DFT results

DFT-PBE run on AlInCu₂O₄ in P-31m finished: ρ_calc = 5.683 g/cm³, mean NN distance = 1.926 Å, lattice parameter a = 5.397 Å, cell length c = 11.57 Å
DFT-PBE run on CoFeB₂ in P2₁/m finished: total magnetic moment per atom = 0.26 μB per atom
DFT-HSE06 run on WS₂, 2D form, +2% biaxial strain in its plane finished: computed minimum direct band gap = 1.985 eV
DFT-PBE run on zinc-blende AlP in F-43m finished: electron effective mass = 0.33 m0